Computed values

1. ordered Hf0.2Zr0.4Ti0.4N (space group R-3m), -1.6% biaxial strain in the (0001) plane: DFT-PBEsol density of states within about 0.2 eV of the Fermi level 0.370 states/eV per atom, energy relative to the unstrained cell 8.956 meV/atom, mean in-plane stress, positive in tension -8.270 GPa
2. ordered HgSe0.5Te0.5 (space group R-3m): DFT-PBEsol density of states within about 0.2 eV of the Fermi level 0.538 states/eV per atom, mean Fermi velocity 6.814 10⁵ m/s
3. ReSSe, 2D slab: DFT-PBEsol density of states within about 0.2 eV of the Fermi level 0.535 states/eV per atom
4. TaTiN2 (space group Imm2): DFT-PBEsol density of states within about 0.2 eV of the Fermi level 0.676 states/eV per atom, mean Fermi velocity 2.495 10⁵ m/s
5. Mn5Co3N2 (space group Pmm2), +1.2% shear strain between [010] and [100]: AM05 (remark: doubtful) density of states within about 0.2 eV of the Fermi level 0.768 states/eV per atom, spin polarisation near the Fermi level 29.27 %, largest spin moment on one atom 3.260 μB
6. Pb3C2Ge (space group P3m1): DFT-PBEsol density of states within about 0.2 eV of the Fermi level 0.218 states/eV per atom
7. W2CoAg (space group Pmmm), on the lattice of Ru2CoAg: DFT-PBEsol density of states within about 0.2 eV of the Fermi level 0.820 states/eV per atom, mean Fermi velocity 3.005 10⁵ m/s, largest spin moment on one atom 0.000 μB
8. Hf2Zr2C3N (space group R-3m): DFT (LDA) density of states within about 0.2 eV of the Fermi level 0.152 states/eV per atom
9. Ni2MgGe (space group Fm-3m), on the lattice of Ni2MgSn: DFT-r2SCAN density of states within about 0.2 eV of the Fermi level 0.605 states/eV per atom, mean Fermi velocity 5.290 10⁵ m/s, largest spin moment on one atom 0.000 μB
10. MoRu2Ir2Al4 (space group P3m1), +3% uniaxial strain along [0001]: SCAN density of states within about 0.2 eV of the Fermi level 0.647 states/eV per atom, energy relative to the unstrained cell 5.817 meV/atom, uniaxial stress, positive in tension 3.770 GPa
11. ordered CdSe0.5Te0.5 (space group P4/nmm), started as Pmn21: rev-vdW-DF2 density of states within about 0.2 eV of the Fermi level 0.352 states/eV per atom, energy relative to the P4/nmm structure -0.16 meV/atom
12. ordered Hf0.5Zr0.5W2 (space group F-43m), +4.5% biaxial strain in the (001) plane, other dimensions held: DFT-PBE density of states within about 0.2 eV of the Fermi level 0.455 states/eV per atom, energy relative to the unstrained cell 101.6 meV/atom, mean in-plane stress, positive in tension 17.68 GPa